DFT results

| Compound | Space group | System | Theory | Remark | Diffusion barrier in the (001) plane without zero-point correction [eV] | E_m in the (001) plane (incl. r2SCAN ZPE) [eV] |
|---|---|---|---|---|---|---|
| vanadium disilicide (VSi2) | P6_222, no. 180 | sulfur diffusing interstitially, S kicks out Si and takes its lattice site en route | r2SCAN+rVV10 on rescaled r2SCAN geometries | not checked against measurements; an unconverged hop may be higher; reaching this path from the most stable site may cost more; by separate channels that join only at a higher energy | 0.67 | 0.66 |